Calculated properties

Within r2SCAN+rVV10, the reaction O-AlMe(OiPr)* + H2O2 → O-Al(OMe)(OiPr)* + H2O (oxidant's insertion; following O-H* + AlMe2(OiPr) → O-AlMe(OiPr)* + CH4; the grafted Al is bonded to one O and one OH of the surface) on α-cristobalite SiO2(101) with a single-silanol density of 4.9 nm⁻² (calculated in a cell of 1.63 square nanometers) (remark: not checked against measurements) is found to have an adsorption energy prior to reaction (negative values indicate binding) of -0.86 eV, a reaction energy after byproduct desorption, relative to the separated reactants of -3.76 eV, an energy of the separated products relative to the separated reactants for the best site identified of -3.84 eV, a reaction energy from isolated reactants to adsorbed products (before desorption) of -4.34 eV and an E_des of the gas-phase product of 0.58 eV.
Within ωB97M-V//r2SCAN+rVV10, the reaction GeCl2(g) + Cl* → GeCl3* (insertion in a surface bond) at a surface Ge atom on Ge(001) surface with a 2×1 surface unit cell and Cl termination (cell cross-section 2.56 nm² parallel to the surface) (remark: not checked against measurements) is found to have an adsorption energy prior to reaction, negative for binding of -0.35 eV and an energy of reaction, from isolated reactants to product of -0.81 eV.
Within r2SCAN+rVV10, the reaction NH3(g) → NH2* + H* (dissociative adsorption; NH2 goes to the Ga atom and H to the Sb atom) at two bonded surface atoms (bare Ga and bare Sb) on clean GaSb (110) (cell cross-section 1.58 nm² parallel to the surface) (remark: not checked against measurements) is found to have an adsorption energy prior to reaction, negative for binding of -1.22 eV and an energy of reaction, from isolated reactants to product of 0.26 eV.
Within r2SCAN+rVV10, the etch step CCl4(g) → CCl3 (on 2 Rh) + Cl (on 3 Rh), where the CCl3 is held only through its Cl, with no bond from its C to the surface (CCl4 breaking its C-Cl bond) on Rh (111) surface, no adsorbates (simulation cell with a 0.99 nm² cross-section parallel to the surface) (remark: not checked against measurements; r2SCAN+rVV10's magnetism here may be an artefact) is found to have a pre-reaction adsorption energy, negative for a bound state of -1.29 eV.
Within rev-vdW-DF2//r2SCAN+rVV10, the ligand transfer O* + COF2 → O-COF* + F*, which hands F to a top Ga atom (originally bonded to 3 O) on pristine β-Ga2O3(010) (simulation cell with a 1.37 nm² cross-section parallel to the surface) (remark: not checked against measurements; the surface is metastable, as it has a lower form) is found to have a pre-reaction adsorption energy, negative for a bound state of -0.62 eV and a reaction energy referenced to the separated reactants of -3.15 eV.
Within HSE06-D3(BJ)//r2SCAN+rVV10, the reaction Si(SiH3)4(g) → Si(SiH3)3* + SiH3* (dissociative adsorption) at the two atoms of one dimer (bare Si and bare Si) on otherwise hydrogen-covered, 2×1-reconstructed (001) surface of silicon (calculated in a cell of 2.36 square nanometers) (remark: not checked against measurements) is found to have an adsorption energy prior to reaction (negative values indicate binding) of -0.89 eV and a reaction energy ΔE_r with respect to the isolated reactants of -3.24 eV.
Within RPBE//r2SCAN+rVV10, the reaction N-Si(SiCl3)Cl2* + N2H4 → N-Si(SiCl3)Cl(NHNH2)* + HCl (co-reactant's ligand exchange; following N-H* + Si2Cl6 → N-Si(SiCl3)Cl2* + HCl; the grafted Si is bonded to one NH of the surface; SiCl3 = trichlorosilyl) on β-Si3N4 (0001) surface with NH2 and NH densities of 6.0 and 6.0 nm⁻², respectively (cell cross-section 1.50 nm² parallel to the surface) (remark: not checked against measurements) is found to have an adsorption energy prior to reaction, negative for binding of 0.06 eV, a net reaction energy including product desorption, from separated reactants to separated products of 0.63 eV, a ΔE_rxn from the separated reactants to the separated products, at the most favourable site found of 0.42 eV, a reaction energy from separated reactants to adsorbed products, before desorption of 0.05 eV and a desorption energy of the gas-phase product of 0.58 eV.
The reaction O-H* + MoO2Cl2 → O-MoO2Cl* + HCl (first ligand exchange) on hydroxylated monoclinic HfO2(-111), with 2.3 terminal OH, 2.3 bridging OH and 2.3 H2O per nm² (1.31 nm² cell) was studied in r2SCAN+rVV10 (remark: not checked against measurements; includes a rearrangement of the surface; other bonds change too), where its adsorption energy prior to reaction (negative values indicate binding) equals -2.32 eV.
Within HSE06-D3(BJ)//r2SCAN+rVV10, the etch step *Ga + *AsH2 + HF(g) → *Ga-F + AsH3(g) (HF turning AsH2 into AsH3, with its F going to Ga; once the site has reacted with 2 HF) on bare (110) surface of In0.5Ga0.5As (computational cell spanning 1.46 nm² in the surface plane) (remark: not checked against measurements; the alloy is an ordered stand-in) is found to have a pre-reaction adsorption energy (negative = favorable) of -0.52 eV, a reaction energy ΔE_r (free reactants → free products) of 1.02 eV and a reaction energy from separated reactants to adsorbed products of -0.01 eV.
The reaction Si2H6(g) → SiH3* + SiH3* (dissociative adsorption; SiH3 goes to the Al adatom and SiH3 to the Al rest atom) at an adatom and the nearest rest atom (bare Al and bare Al) on clean AlN(0001) (2×2) Al-adatom surface (calculated in a cell of 1.00 square nanometers) was studied in RPBE//r2SCAN+rVV10 (remark: not checked against measurements), where its adsorption energy prior to reaction (negative values indicate binding) equals -0.07 eV.
Within r2SCAN+rVV10, the ligand transfer F* + Al(C2H5)3 → C2H5* + AlF(C2H5)2, which hands C2H5 to a top Li atom (originally bonded to 5 F) on LiF surface with (100) orientation (simulation cell with a 1.18 nm² cross-section parallel to the surface) (remark: not checked against measurements) is found to have a pre-reaction adsorption energy, negative for a bound state of -1.24 eV, a reaction energy ΔE = E(separated products) − E(separated reactants) of 1.60 eV, a reaction energy from the separated reactants to the adsorbed products, before desorption of 0.75 eV and a desorption energy of the volatile product of 0.84 eV.
Within rev-vdW-DF2//r2SCAN+rVV10, the reaction PH2C(CH3)3(g) → PHC(CH3)3* + H* (dissociative adsorption) at two atoms of one trimer (bare As and bare As) on clean (2×2)-reconstructed InAs(111)B surface (cell cross-section 1.92 nm² parallel to the surface) (remark: not checked against measurements) is found to have an adsorption energy prior to reaction, negative for binding of -0.38 eV and an energy of reaction, from isolated reactants to product of -0.22 eV.
The reaction SiH(NMe2)3 → SiH(NMe2)2* + NMe2* (dissociative adsorption) on bare α-Al2O3(0001) (calculated in a cell of 1.37 square nanometers) was studied in r2SCAN+rVV10 (remark: not checked against measurements), where its adsorption energy prior to reaction (negative values indicate binding) equals -2.53 eV and its ΔE from the isolated reactants to the product at the lowest-energy site found equals -3.02 eV.
The etch step Br2(g) → Br (on 1 S) + Br (on 2 Zn) (Br2 breaking its Br-Br bond) on bare zinc-blende ZnS(110) (simulation cell with a 1.22 nm² cross-section parallel to the surface) was studied in ωB97M-V//r2SCAN+rVV10 (remark: not checked against measurements), where its pre-reaction adsorption energy, negative for a bound state equals -0.43 eV and its reaction energy referenced to the separated reactants equals -0.46 eV.
Within r2SCAN+rVV10, the reaction H2O(g) → OH* + H* (dissociative adsorption; OH goes to the Sn atom and H to the Ge atom) at neighbouring atoms of two dimers in one row (bare Ge and bare Sn) on clean Ge(001)-2×1 (2.56 nm² cell) (remark: not checked against measurements) is found to have an adsorption energy prior to reaction, negative for binding of -0.68 eV and an energy of reaction, from isolated reactants to product of -0.74 eV.
The etch step HF(g) → F (on 1 Zr) + H (on 1 O) (HF splitting its H-F bond, starting over Zr and O) on hydroxylated m-ZrO2(-111) (2.3 terminal OH, 2.3 bridging OH, 2.3 H2O per nm²) (computational cell spanning 1.33 nm² in the surface plane) was studied in RPBE//r2SCAN+rVV10 (remark: not checked against measurements), where its pre-reaction adsorption energy (negative = favorable) equals -0.34 eV, its ΔE_rxn from isolated reactants to product equals -0.88 eV and its ΔE of the same dissociation, separated reactants to lowest-energy product found, bonding not necessarily as in the equation equals -0.93 eV.